When Ni2Pt8Ga (C2/m) is calculated with r2SCAN meta-GGA, the formation energy from the elements is -0.19 eV atom⁻¹.

When Na6Sn2Se7 (C2/c) is calculated with r2SCAN+rVV10, the formation energy from the elements is -1.01 eV atom⁻¹.

We ran r2SCAN meta-GGA on ScMgCu4Sn2 (P4/mmm) and found that its formation energy from the elements is -0.18 eV atom⁻¹.

We ran r2SCAN meta-GGA on Cs3Ag2LaF9 (P-3m1) and found that its formation energy from the elements is -2.79 eV atom⁻¹.

When Pd8In2P (P4/mmm) is calculated with r2SCAN meta-GGA, the formation energy from the elements is -0.56 eV atom⁻¹.

We ran r2SCAN+rVV10 on Ag3PuCl8 (C2/m) and found that its formation energy from the elements is -1.24 eV atom⁻¹.

We ran r2SCAN+U on RbFe3P3O8F6 (C2/c) and found that its formation energy from the elements is -2.51 eV atom⁻¹.

When Ca2Ag6Ga (R-3m) is calculated with r2SCAN meta-GGA, the formation energy from the elements is -0.22 eV atom⁻¹.

When Y4IrTe (Pnma) is calculated with r2SCAN meta-GGA, the formation energy from the elements is -0.92 eV atom⁻¹.

When Nd2MgGe2 (P4/mbm) is calculated with r2SCAN meta-GGA, the formation energy from the elements is -0.86 eV atom⁻¹.

When VCrP2 (P-3m1) is calculated with r2SCAN meta-GGA, the formation energy from the elements is -0.74 eV atom⁻¹.

We ran r2SCAN meta-GGA on La8Ir5Pt (I-4) and found that its formation energy from the elements is -0.84 eV atom⁻¹.

When MnPd6Cu (Fm-3m) is calculated with r2SCAN meta-GGA, the formation energy from the elements is -0.20 eV atom⁻¹.

When MgZrSb2 (P-3m1) is calculated with r2SCAN+rVV10, the formation energy from the elements is -0.64 eV atom⁻¹.

We ran r2SCAN meta-GGA on (NH4)2In2B2P4O16(OH)2 (P-1) and found that its formation energy from the elements is -1.79 eV atom⁻¹.

We ran r2SCAN meta-GGA on Li4CePu3S8 (R-3m) and found that its formation energy from the elements is -1.95 eV atom⁻¹.